compound; space group; system; method; remark; surface energy [J m-2]
tetragonal MnGe2; I4/mcm, No. 140; (101) surface, 13.2 Å slab; HSE06 hybrid DFT; doubtful: it includes the strain energy of another functional's geometry; 0.49